Simulation summary

Calculations on monoclinic BaSrCa4F12 (C2/m, #12) with HSE06 hybrid DFT (remark: doubtful: it includes the strain energy of another functional's geometry) yield an energy of mixing from BaCa2F6 and SrCa2F6 in the Immm structure of 2.487 meV/atom.